First-principles data

SiO2 (amorphous, 4.1 surface OH per nm²), C atom (in C11H24N3Zr; bonded to 3 H and N; C-N 1.44 Å; one of 2 alike) of reacted ZrCp(NMe2)3 (turned into C11H24N3Zr (with H from the slab, on O)), adsorbate coverage of 0.69 per nm² by PBEsol ΔSCF on r²SCAN+rVV10 geometries (remark: not checked against measurements; one small patch, and a learned potential made the glass; the surface is metastable, as it has a lower form; other products may be lower) -> core-level C 1s binding-energy shift (relative to C bonded to 3 H and N in gaseous ZrCp(NMe2)3) -0.43 eV
fluorinated monoclinic HfO2(-111), with 18.3 F per nm², C atom (bonded to 3 H and N; 5.7 Å above the adsorbate-free surface's top heavy atom; one of 5 alike) of intact adsorbed HfCp(NMe2)3, coverage 0.76 per nm² by r²SCAN ΔSCF on r²SCAN+rVV10 geometries (remark: not checked against measurements; the surface is metastable, as it has a lower form; a bond of the surface opens) -> core-level C 1s binding-energy shift (relative to C bonded to 3 H and N in gaseous HfCp(NMe2)3) 1.55 eV, initial-state part of the C 1s shift (relative to C bonded to 3 H and N in gaseous HfCp(NMe2)3) 2.21 eV, final-state (screening) part of the C 1s shift (relative to C bonded to 3 H and N in gaseous HfCp(NMe2)3) -0.66 eV
bare (110) surface of rutile TiO2, C atom (in C6H14N; bonded to H, N and 2 C; one of 2 alike) of the adsorbed product of the step SiH3(NiPr2) → SiH3* + NiPr2*, adsorbate coverage of 0.87 per nm² by r²SCAN ΔSCF on r²SCAN+rVV10 geometries (remark: not checked against measurements; the product may have lower forms) -> core-level C 1s binding-energy shift (relative to C bonded to H, N and 2 C in gaseous SiH3(NiPr2)) -0.15 eV, initial-state part of the C 1s shift (relative to C bonded to H, N and 2 C in gaseous SiH3(NiPr2)) 1.21 eV, final-state (screening) part of the C 1s shift (relative to C bonded to H, N and 2 C in gaseous SiH3(NiPr2)) -1.36 eV
N-incorporated SiO2 on the polar surfaces of 4H-SiC, C atom (bonded to 1 O at 1.42 Å and 3 Si at 1.89 to 1.95 Å; 3.2 Å from the defect's centre; 0.8 Å into the 4H-SiC from the interface at the C face (000-1) of 4H-SiC) at interstitial H (charge +1; 0.2 Å into the amorphous SiO2 from the interface at the C face (000-1) of 4H-SiC) in a stack by PBEsol ΔSCF on HSE06 geometries (remark: atoms' shifts narrowly missed their lab check; one small model of the interface) -> core-level C 1s binding-energy shift (relative to the same atom without the defect) 0.52 eV, initial-state part of the C 1s shift (relative to the same atom without the defect) 0.55 eV, final-state (screening) part of the C 1s shift (relative to the same atom without the defect) -0.03 eV